{"compound": "germanium in place of an tungsten atom in amorphous W₆₄B₂₀N₁₆", "system": "arithmetic mean over sites", "method": "r²SCAN", "remark": "not checked against measurements; a learned potential made the glass", "substitution energy with bulk Ge and bulk W as reference states [eV]": 1.36}
{"compound": "one Si atom filling a single Ni vacancy 4.3 Å beneath the Al-terminated (100) facet of NiAl", "method": "r2SCAN+rVV10 on rescaled rev-vdW-DF2 geometries", "remark": "the same calculation in rev-vdW-DF2 missed its lab check on pure metals; the clean slab may be magnetic", "incorporation energy of Si in place of Ni with respect to crystalline Si and ferromagnetic crystalline Ni [eV]": 2.34}
{"compound": "Co/Si-terminated CoSi₂(110) with one Si atom in the outermost plane replaced by S", "method": "rev-vdW-DF2", "remark": "this method missed its lab check on pure metals", "E_sub (S from H₂S(g) − H₂(g), Si to Si(s)) [eV]": -0.64, "ΔE_seg (this site minus the equivalent site at 3.8 Å depth) [eV]": -1.39}
{"compound": "Cu in place of one Si atom 0.7 Å below the Si/Ti-terminated TiSi(210) surface", "system": "axes b < c < a", "method": "RPBE on rescaled rev-vdW-DF2 geometries", "remark": "the same calculation in rev-vdW-DF2 missed its lab check on pure metals", "energy to replace one silicon atom with copper using the elemental solids as reservoirs [eV]": 1.62, "ΔE_seg (this site minus the equivalent site at 5.0 Å depth) [eV]": 0.34}
{"compound": "Sc_Cu in the outermost atomic layer of Cu(110)", "method": "rev-vdW-DF2", "remark": "this method missed its lab check on pure metals", "energy to replace one copper atom with scandium using the elemental solids as reservoirs [eV]": -0.74, "ΔE_seg (this site minus the equivalent site at 3.7 Å depth) [eV]": -0.55}
{"compound": "La on Zr's site in amorphous Ru50Zr50", "system": "mean over sites", "method": "r²SCAN", "remark": "not checked against measurements; a learned potential made the glass; only 1 site gave a value", "substitution energy with bulk La and bulk Zr as reference states [eV]": 1.18}
{"compound": "Ir_Ti in the outermost atomic layer of Ti(0001)", "method": "BEEF-vdW on rescaled rev-vdW-DF2 geometries", "remark": "the same calculation in rev-vdW-DF2 missed its lab check on pure metals; magnetic, but relaxed without spin", "energy to replace one titanium atom with iridium using the elemental solids as reservoirs [eV]": -1.71, "ΔE_seg (this site minus the equivalent site at 4.5 Å depth) [eV]": -0.36}
{"compound": "Ir_W in WSi₂(112) (tetragonal, Si-terminated, site depth 5.1 Å)", "method": "RPBE on rescaled rev-vdW-DF2 geometries", "remark": "the same calculation in rev-vdW-DF2 missed its lab check on pure metals", "energy to replace one tungsten atom with iridium using the elemental solids as reservoirs [eV]": 0.08}
{"compound": "gold in place of an palladium atom in amorphous Pd₈₀Si₂₀", "system": "arithmetic mean over sites", "method": "RPBE on r2SCAN geometries", "remark": "not checked against measurements; a learned potential made the glass", "substitution energy with bulk Au and bulk Pd as reference states [eV]": 0.41}
{"compound": "Al/Co-terminated CoAl(110) with one Co atom 2.1 Å below the surface replaced by Sc", "method": "BEEF-vdW on rescaled rev-vdW-DF2 geometries", "remark": "the same calculation in rev-vdW-DF2 missed its lab check on pure metals; run without spin, though it may be magnetic", "incorporation energy of Sc in place of Co with respect to crystalline Sc and ferromagnetic crystalline Co [eV]": 0.96, "ΔE_seg (this site minus the equivalent site at 4.1 Å depth) [eV]": -1.14}
{"compound": "one substitutional iridium atom on the titanium sublattice 2.8 Å beneath the Si/Ti-terminated (131) facet of TiSi₂ in the C54 structure", "system": "unit cell with a < b < c", "method": "BEEF-vdW on rescaled rev-vdW-DF2 geometries", "remark": "the same calculation in rev-vdW-DF2 missed its lab check on pure metals", "energy to replace one titanium atom with iridium using the elemental solids as reservoirs [eV]": 0.73, "ΔE_seg (this site minus the equivalent site at 4.6 Å depth) [eV]": 0.30}
{"compound": "phosphorus in place of an copper atom in amorphous Cu₅₀Ta₅₀", "system": "arithmetic mean over sites", "method": "PBEsol on r2SCAN geometries", "remark": "not checked against measurements; a learned potential made the glass; only 2 sites gave a value", "substitution energy with bulk P and bulk Cu as reference states [eV]": -1.58}
{"compound": "Ta in place of one Si atom 0.4 Å below the Sc-terminated ScSi(010) surface", "system": "axes c < a < b", "method": "rev-vdW-DF2", "remark": "this method missed its lab check on pure metals", "energy to replace one silicon atom with tantalum using the elemental solids as reservoirs [eV]": 3.62}
{"compound": "Ru(101̄0) with one Ru atom 3.0 Å below the surface replaced by Rh", "method": "RPBE on rescaled rev-vdW-DF2 geometries", "remark": "the same calculation in rev-vdW-DF2 missed its lab check on pure metals", "energy to replace one ruthenium atom with rhodium using the elemental solids as reservoirs [eV]": 0.04, "ΔE_seg (this site minus the equivalent site at 4.6 Å depth) [eV]": 0.09}
{"compound": "Al/Ru-terminated RuAl(110) with one Ru atom 2.1 Å below the surface replaced by Zn", "method": "BEEF-vdW on rescaled rev-vdW-DF2 geometries", "remark": "the same calculation in rev-vdW-DF2 missed its lab check on pure metals", "energy to replace one ruthenium atom with zinc using the elemental solids as reservoirs [eV]": 0.36, "ΔE_seg (this site minus the equivalent site at 4.2 Å depth) [eV]": -0.25}
{"compound": "TiN(100) surface with one Ti atom 0.2 Å below it replaced by Hf", "method": "BEEF-vdW on rescaled rev-vdW-DF2 geometries", "remark": "the same calculation in rev-vdW-DF2 missed its lab check on pure metals", "energy to replace one titanium atom with hafnium using the elemental solids as reservoirs [eV]": -0.22, "ΔE_seg (this site minus the equivalent site at 4.2 Å depth) [eV]": -0.43}
{"compound": "Mo(111) with one Mo atom 2.5 Å below the surface replaced by Sb", "method": "rev-vdW-DF2", "remark": "this method missed its lab check on pure metals", "substitution energy of Sb for Mo (Sb referenced to gas-phase SbH₃ minus 3/2 H₂, Mo to solid Mo) [eV]": -0.04, "ΔE_seg (this site minus the equivalent site at 5.2 Å depth) [eV]": 0.26}
{"compound": "ε-TaN(101̄1), N-terminated, with one N at 0.8 Å depth replaced by Zr", "system": "Zr moves off-site on relaxation", "method": "r2SCAN+rVV10 on rescaled rev-vdW-DF2 geometries", "remark": "the same calculation in rev-vdW-DF2 missed its lab check on pure metals", "substitution energy E_sub, Zr on N site, μ_Zr = μ(bulk Zr), μ_N = μ(NH₃, gas) − 3/2 μ(H₂) [eV]": 2.00}
{"compound": "rhenium in place of an titanium atom in amorphous Ti₄₇N₃₃O₂₀", "system": "arithmetic mean over sites", "method": "r²SCAN", "remark": "not checked against measurements; a learned potential made the glass", "substitution energy with bulk Re and bulk Ti as reference states [eV]": 3.79}
{"compound": "Cu in place of one Ti atom 1.1 Å below the Si/Ti-terminated Ti5Si3(0001) surface", "method": "rev-vdW-DF2", "remark": "this method missed its lab check on pure metals", "energy to replace one titanium atom with copper using the elemental solids as reservoirs [eV]": 1.78, "ΔE_seg (this site minus the equivalent site at 3.8 Å depth) [eV]": 0.34}
{"compound": "H in place of one Al atom 4.0 Å below the Al-terminated Al3Ti(110) surface", "system": "H sits at the side of the vacancy, whose formation is included", "method": "r2SCAN+rVV10 on rescaled rev-vdW-DF2 geometries", "remark": "the same calculation in rev-vdW-DF2 missed its lab check on pure metals", "substitution energy of H for Al, H from gaseous ½ H₂, Al returned to solid Al [eV]": 2.11}
{"compound": "Nb_Pd in the outermost atomic layer of Pd(100)", "method": "RPBE on rescaled rev-vdW-DF2 geometries", "remark": "the same calculation in rev-vdW-DF2 missed its lab check on pure metals", "energy to replace one palladium atom with niobium using the elemental solids as reservoirs [eV]": -1.70, "ΔE_seg (this site minus the equivalent site at 3.9 Å depth) [eV]": 1.03}
{"compound": "Co(0001) (FM state) with Ta on one Co site 4.0 Å deep", "method": "rev-vdW-DF2", "remark": "this method missed its lab check on pure metals", "incorporation energy of Ta in place of Co with respect to crystalline Ta and ferromagnetic crystalline Co [eV]": 0.00}
{"compound": "lanthanum in place of an ruthenium atom in amorphous Ru₅₀Ti₅₀", "system": "arithmetic mean over sites", "method": "r²SCAN", "remark": "not checked against measurements; a learned potential made the glass", "substitution energy with bulk La and bulk Ru as reference states [eV]": 2.37}
{"compound": "yttrium in place of an tantalum atom in amorphous Ni₅₀Ta₅₀", "system": "arithmetic mean over sites", "method": "RPBE on r2SCAN geometries", "remark": "not checked against measurements; a learned potential made the glass; only 2 sites gave a value", "substitution energy with bulk Y and bulk Ta as reference states [eV]": 1.32}
{"compound": "Si-terminated hexagonal MoSi₂(101̄1) with one Mo atom 2.4 Å below the surface replaced by Nb", "method": "r2SCAN+rVV10 on rescaled rev-vdW-DF2 geometries", "remark": "the same calculation in rev-vdW-DF2 missed its lab check on pure metals", "energy to replace one molybdenum atom with niobium using the elemental solids as reservoirs [eV]": 0.03, "ΔE_seg (this site minus the equivalent site at 4.6 Å depth) [eV]": 0.20}
{"compound": "one Rh atom filling a single Zr vacancy 4.6 Å beneath the Si-terminated (021) facet of ZrSi₂", "system": "axes c < a < b", "method": "rev-vdW-DF2", "remark": "this method missed its lab check on pure metals", "energy to replace one zirconium atom with rhodium using the elemental solids as reservoirs [eV]": 2.45}
{"compound": "Co/Si-terminated CoSi(100) with one Si atom in the outermost plane replaced by Rh", "method": "RPBE on rescaled rev-vdW-DF2 geometries", "remark": "the same calculation in rev-vdW-DF2 missed its lab check on pure metals; the clean slab may be magnetic", "energy to replace one silicon atom with rhodium using the elemental solids as reservoirs [eV]": 1.55}
{"compound": "indium in place of an iridium atom in amorphous Ir₄₅Ta₅₅", "system": "arithmetic mean over sites", "method": "r²SCAN", "remark": "not checked against measurements; a learned potential made the glass; only 2 sites gave a value", "substitution energy with bulk In and bulk Ir as reference states [eV]": 1.59}
{"compound": "silicon in place of an tantalum atom in amorphous Ta₃₉Al₁₄N₄₇", "system": "arithmetic mean over sites", "method": "PBEsol on r2SCAN geometries", "remark": "not checked against measurements; a learned potential made the glass", "substitution energy with bulk Si and bulk Ta as reference states [eV]": 1.87}
{"compound": "Ni(111) (FM state) with Sb on one Ni site 2.0 Å deep", "method": "rev-vdW-DF2", "remark": "this method missed its lab check on pure metals", "Sb-for-Ni substitutional energy with μ(Sb) = E(SbH₃, gas) − (3/2)E(H₂, gas) and μ(Ni) = E(FM bulk Ni) per atom [eV]": -1.43, "ΔE_seg (this site minus the equivalent site at 4.0 Å depth) [eV]": 0.00}
{"compound": "Nb_Ir in the outermost atomic layer of Ir(100)", "method": "r2SCAN+rVV10 on rescaled rev-vdW-DF2 geometries", "remark": "the same calculation in rev-vdW-DF2 missed its lab check on pure metals; the real surface reconstructs, unlike this one", "energy to replace one iridium atom with niobium using the elemental solids as reservoirs [eV]": -1.83, "ΔE_seg (this site minus the equivalent site at 3.8 Å depth) [eV]": 0.05}